Simulation summary

Sn<sub>3</sub>Ti<sub>2</sub>O<sub>10</sub> (Cmm2), (010) slab; DFT-r2SCAN; VBM depth below vacuum: 7.80 eV
Hf<sub>11</sub>PtS<sub>24</sub> (P-31m), temperature: 300; Boltzmann equation in PET-OMAD, on a structure that the potential relaxed and DFT didn't; four-phonon scattering fraction for heat-carrying phonons at 300 K (BTE, MLIP): 8.6 %; Λ at κ<sub>cum</sub>/κ<sub>L</sub> = 0.5 (MLP-based phonon BTE, 300 K): 38.4 nm; lattice thermal conductivity κ<sub>a</sub> at 300 K (Boltzmann transport, ML potential): 2.99 W/m·K; BTE-calculated LTC along the b axis at 300 K using a machine-learning force field (MLFF): 2.99 W/m·K; lattice thermal conductivity along the c axis at 300 K (BTE, MLIP): 0.98 W/m·K
rutile GeO2 (P42/mnm), (310) surface; DFT-r2SCAN; surface energy σ: 1.41 J m-2
vanadium dioxyfluoride (Pmm2); r2SCAN+U; bulk modulus B: 45 GPa